Within PBEsol, Al replacing Si at the (103)[010] STGB in C11b WSi2 (one solute per 1.00 nm² of boundary area) (remark: not checked against measurements) is found to have an E_seg at the most stable segregation site, relative to a substitutional site in bulk WSi2 (negative if bound) of -0.35 eV.